compound; symmetry; system; functional; remark; result
beta-sodium aluminate; -; -; r²SCAN; -; lattice thermal conductivity in its best direction at 300 K by the Boltzmann equation in r2SCAN 10.72 W/(m K)
CdAl4As4S; Imm2, No. 44; temperature: 300; r²SCAN; -; "lattice thermal conductivity in its best direction at 300 K by the Boltzmann equation in r2SCAN 19.99 W/(m K); mean lattice thermal conductivity with one isotope of each element at 300 K by the Boltzmann equation in r2SCAN 14.78 W/(m K); share of the heat-carrying phonons' scattering that is by four-phonon collisions at 300 K by the Boltzmann equation in r2SCAN 12.1 %; free path beyond which half of the heat is carried at 300 K by the Boltzmann equation in r2SCAN 184.2 nm; lattice thermal conductivity along a at 300 K by the Boltzmann equation in r2SCAN 19.99 W/(m K); lattice thermal conductivity along b at 300 K by the Boltzmann equation in r2SCAN 9.88 W/(m K)"
AgCoF6; P-1, No. 2; temperature: 300; r²SCAN; without scattering by spins; "lattice thermal conductivity in its best direction at 300 K by the Boltzmann equation in r2SCAN 5.45 W/(m K); mean lattice thermal conductivity with one isotope of each element at 300 K by the Boltzmann equation in r2SCAN 4.01 W/(m K); lattice thermal conductivity along a at 300 K by the Boltzmann equation in r2SCAN 4.18 W/(m K); lattice thermal conductivity along b at 300 K by the Boltzmann equation in r2SCAN 3.24 W/(m K); lattice thermal conductivity along c at 300 K by the Boltzmann equation in r2SCAN 5.43 W/(m K)"
CaGeTe2; Pm, No. 6; -; r²SCAN; -; lattice thermal conductivity in its best direction at 300 K by the Boltzmann equation in r2SCAN 4.62 W/(m K)
Hg3BeTe4; P-43m; -; r2SCAN+rVV10; -; lattice thermal conductivity in its best direction at 300 K by the Boltzmann equation in r2SCAN 0.77 W/(m K)
ScAlO3 (scandium aluminate); P63cm, No. 185; -; r²SCAN; -; "lattice thermal conductivity in its best direction at 300 K by the Boltzmann equation in r2SCAN 18.08 W/(m K); rise in the lattice thermal conductivity in r2SCAN at 300 K with one isotope of each element 1.13 %"
Mg6CdZnO8; P4/mmm; -; r²SCAN; -; lattice thermal conductivity in its best direction at 300 K by the Boltzmann equation in r2SCAN 11.66 W/(m K)
MgIn10O16; R3m, No. 160; -; r²SCAN; -; lattice thermal conductivity in its best direction at 300 K by the Boltzmann equation in r2SCAN 7.93 W/(m K)
SrSm2O4 (strontium samarium oxide); Fd-3m, No. 227; -; r²SCAN; -; lattice thermal conductivity in its best direction at 300 K by the Boltzmann equation in r2SCAN 11.65 W/(m K)
BeAl2SiN4; Pc, No. 7; temperature: 300; r²SCAN; -; "lattice thermal conductivity in its best direction at 300 K by the Boltzmann equation in r2SCAN 125.04 W/(m K); mean lattice thermal conductivity with one isotope of each element at 300 K by the Boltzmann equation in r2SCAN 117.24 W/(m K); share of the heat-carrying phonons' scattering that is by four-phonon collisions at 300 K by the Boltzmann equation in r2SCAN 1.5 %; free path beyond which half of the heat is carried at 300 K by the Boltzmann equation in r2SCAN 238.1 nm; lattice thermal conductivity along a at 300 K by the Boltzmann equation in r2SCAN 124.35 W/(m K); lattice thermal conductivity along b at 300 K by the Boltzmann equation in r2SCAN 103.69 W/(m K)"
SmScO3; Pnma; -; r²SCAN; -; lattice thermal conductivity in its best direction at 300 K by the Boltzmann equation in r2SCAN 5.00 W/(m K)
Zn2Ge2AsP3; C2, No. 5; -; r²SCAN; -; lattice thermal conductivity in its best direction at 300 K by the Boltzmann equation in r2SCAN 30.85 W/(m K)